We ran HSE06 hybrid DFT on Ba₂ScGaO₅ [Imma] and found that its theoretical energy band gap is 4.42 eV. We ran r2SCAN meta-GGA on LiSbTe3O12 [P2] and found that its ⟨V_Bader⟩(Li) is 3.1 Å³, its ⟨V_Bader⟩(Sb) is 9.1 Å³, its ⟨V_Bader⟩(Te) is 8.7 Å³ and its ⟨V_Bader⟩(O) is 14.3 Å³. When PdPtTeO₆ [P-31c] is calculated with r2SCAN meta-GGA, the effective hole mass parallel to the ab plane is 3.9 m₀ and the effective hole mass along the crystallographic c axis is 5.8 m₀. When Dy₄MgRh [F-43m] is calculated with r2SCAN meta-GGA, the Im ε_inter at ħω = 0.5 eV is 88, the Im ε_inter at ħω = 0.75 eV is 47, the Im ε_inter at ħω = 1 eV is 39, the Im ε_inter at ħω = 1.25 eV is 27, the Im ε_inter at ħω = 1.5 eV is 19 and the Im ε_inter at ħω = 2 eV is 19. We ran r2SCAN meta-GGA on Mn₃Co [I4/mmm] and found that its K0 is 105 GPa. We ran r2SCAN meta-GGA on La₃Co₂Si₂N₃ [I4/mmm] and found that its electric field gradient Vzz at Co is -1.01 ×10²¹ V/m², its EFG asymmetry parameter η at the Co site is 0.00, its Co quadrupolar coupling magnitude is 10.3 MHz, its highest zero-field quadrupole resonance frequency of the Co nuclei is 2.20 MHz, its electric field gradient Vzz at Si is -0.99 ×10²¹ V/m² and its EFG asymmetry parameter η at the Si site is 0.00. We ran r2SCAN meta-GGA on Ca3Au4Zn4 [Immm] and found that its elastic shear modulus is 22.6 GPa, its E-modulus is 61.6 GPa, its negative ratio of transverse to axial strain is 0.36, its density ρ is 8.66 g/cm3, its bulk modulus of elasticity is 74.1 GPa and its universal elastic anisotropy index is 1.1. We ran HSE06 hybrid DFT on Rb3Dy2BiTe6 [C2/m] (remark: 4f levels left out) and found that its theoretical minimum direct band gap is 2.95 eV. When V₄MnGa [P4/mmm] is calculated with r2SCAN meta-GGA, the Im ε_inter at ħω = 0.5 eV is 41, the Im ε_inter at ħω = 0.75 eV is 37, the Im ε_inter at ħω = 1 eV is 34, the Im ε_inter at ħω = 1.25 eV is 32, the Im ε_inter at ħω = 1.5 eV is 31 and the Im ε_inter at ħω = 2 eV is 26. We ran HSE06 hybrid DFT on PuTaO6 [C2/m] and found that its theoretical energy band gap is 2.24 eV. We ran r2SCAN meta-GGA on HoIrIn [P-62m] and found that its unscreened free-electron (Drude) plasma energy is 3.29 eV, its smallest principal Drude plasma energy ħω_p is 2.68 eV, its lowest plasmon frequency is 13.99 eV, its −Re(ε)/Im(ε) at a wavelength of 633 nm is 0.16, its solar absorptance of an opaque sample is 42 % and its visible light transmission (VLT) through a 10 nm film is 31 %. When MgIr₂Ga [Fm-3m] is calculated with r2SCAN meta-GGA, the cell volume per atom is 14.1 Å3/atom.